Calculated properties

According to r2SCAN meta-GGA, a CuBiP$_2$Se$_6$ monolayer isostructural with monolayer CuInP$_2$S$_6$ (upward-pointing dipole, relaxed from a polar starting structure) (remark: the same calculation in r2SCAN+rVV10 missed its lab check) has a height of the mobile cation above the layer's middle of 1.329 Å.

At the r2SCAN meta-GGA level, an AgGaP$_2$S$_6$ monolayer isostructural with monolayer CuInP$_2$S$_6$ (relaxed from a polar initial structure) (remark: the same calculation in r2SCAN+rVV10 missed its lab check; it has no polar well) shows a height of the mobile cation above the layer's middle of 0.001 Å.